First-principles data

At the PBEsol on HSE06 geometries level, an Ag_Ge center in argutite (GeO₂) (charge -1, spin 1, about D2h symmetry, nucleus: Ge with 6 O at 1.84 to 1.92 Å, 3.44 Å from the atom with the most spin, mean of 4 alike) shows a nuclear quadrupole coupling constant CQ of ⁷³Ge of 10.3 MHz and a spin density integrated over the atom's Voronoi cell of 0.002 electrons.